Pt₆Ir₂Rh (space group Fmmm) by r2SCAN meta-GGA → Rh 4d orbital occupancy per atom 8.2, Rh 4d-band center vs. E_F (occupied states) -2.99 eV, Ir 5d orbital occupancy per atom 7.8, Ir 5d-band center vs. E_F (occupied states) -3.48 eV, Pt 5d orbital occupancy per atom 8.9, Pt 5d-band center vs. E_F (occupied states) -3.74 eV